{"compound": "trigonal Al3As2Sb", "space_group": "P3m1, trigonal", "system": "neutral Al vacancy (next to 4 As), 24-atom supercell", "method": "DFT (r2SCAN)", "average nearest-neighbor outward relaxation at the defect site [Å]": -0.084, "max. displacement of host atoms [Å]": 0.118}
{"compound": "ZrTiAl2Sb2", "space_group": "F222", "system": "neutral Zr vacancy, 36-atom cell", "method": "DFT-PBE", "average nearest-neighbor outward relaxation at the defect site [Å]": -0.057, "max. displacement of host atoms [Å]": 0.148}
{"compound": "HfTaSi2", "space_group": "P4/mmm", "system": "neutral Si vacancy (next to 4 Hf and 2 Ta), 32-atom cell", "method": "DFT (r2SCAN)", "average nearest-neighbor outward relaxation at the defect site [Å]": 0.048, "max. displacement of host atoms [Å]": 0.145}
{"compound": "trigonal VTiS4", "space_group": "P-3m1, trigonal", "system": "neutral vanadium vacancy, (0001)-oriented, in-plane biaxial strain of -2.4%, supercell size 24 atoms", "method": "PBE+D3(BJ)", "average nearest-neighbor outward relaxation at the defect site [Å]": -0.045, "max. displacement of host atoms [Å]": 0.073}
{"compound": "BaSrTa2O6", "space_group": "P4/mmm", "system": "neutral O vacancy (site 3 of 3), 30-atom cell", "method": "DFT (r2SCAN)", "average nearest-neighbor outward relaxation at the defect site [Å]": -0.010, "max. displacement of host atoms [Å]": 0.023}
{"compound": "hexagonal ordered Ge1.5Si1.5N4", "space_group": "P-6, hexagonal", "system": "neutral Si vacancy, 28-atom supercell", "method": "DFT-PBE", "average nearest-neighbor outward relaxation at the defect site [Å]": 0.123, "max. displacement of host atoms [Å]": 0.253}
{"compound": "rhombohedral Tl3AsSe3 (thallium arsenic selenide)", "space_group": "R3m, rhombohedral", "system": "neutral As-on-Se antisite, 28-atom supercell", "method": "DFT (r2SCAN)", "average nearest-neighbor outward relaxation at the defect site [Å]": -0.015, "max. displacement of host atoms [Å]": 0.096}
{"compound": "orthorhombic GaInPSb", "space_group": "Pmm2, orthorhombic", "system": "neutral P-on-In antisite, -1.6% biaxial strain in the (001) plane of the ordered structure, 32-atom supercell", "method": "DFT-PBE", "average nearest-neighbor outward relaxation at the defect site [Å]": -0.137, "max. displacement of host atoms [Å]": 0.203}
{"compound": "Mo2SSe2Te", "space_group": "P21/m", "system": "neutral Te vacancy, 24-atom cell", "method": "PBE+D3(BJ)", "average nearest-neighbor outward relaxation at the defect site [Å]": -0.077, "max. displacement of host atoms [Å]": 0.103}
{"compound": "orthorhombic ordered Sn0.75Ge0.25O2", "space_group": "Immm, orthorhombic", "system": "neutral Ge-on-Sn antisite (site 2 of 2), 24-atom supercell", "method": "DFT-PBE", "average nearest-neighbor outward relaxation at the defect site [Å]": -0.098, "max. displacement of host atoms [Å]": 0.112}
{"compound": "trigonal Ta6CN2", "space_group": "P-31m, trigonal", "system": "neutral C-on-N antisite, 27-atom supercell", "method": "DFT-PBE", "average nearest-neighbor outward relaxation at the defect site [Å]": 0.001, "max. displacement of host atoms [Å]": 0.018}
{"compound": "rhombohedral ordered CoGe0.25Si0.75", "space_group": "R3, rhombohedral", "system": "neutral Ge vacancy, 32-atom supercell", "method": "DFT-PBEsol", "average nearest-neighbor outward relaxation at the defect site [Å]": -0.046, "max. displacement of host atoms [Å]": 0.113}
{"compound": "CsCl-type nickel monoaluminide", "system": "neutral Al-on-Ni antisite, 32-atom supercell", "method": "DFT-PBEsol", "average nearest-neighbor outward relaxation at the defect site [Å]": 0.101, "max. displacement of host atoms [Å]": 0.101}
{"compound": "trigonal Zn2MgO3", "space_group": "P3m1, trigonal", "system": "neutral O vacancy (site 2 of 6), 36-atom supercell", "method": "DFT-PBEsol", "average nearest-neighbor outward relaxation at the defect site [Å]": -0.131, "max. displacement of host atoms [Å]": 0.189}
{"compound": "tetragonal ZnCdMg6O8", "space_group": "P4/mmm, tetragonal", "system": "neutral O vacancy (next to 2 Cd and 4 Mg), 32-atom supercell", "method": "DFT-PBEsol", "average nearest-neighbor outward relaxation at the defect site [Å]": -0.075, "max. displacement of host atoms [Å]": 0.608}
{"compound": "tetragonal Al2NiRu", "space_group": "P4/mmm, tetragonal", "system": "neutral Ru vacancy, 32-atom supercell", "method": "DFT-PBEsol", "average nearest-neighbor outward relaxation at the defect site [Å]": -0.021, "max. displacement of host atoms [Å]": 0.049}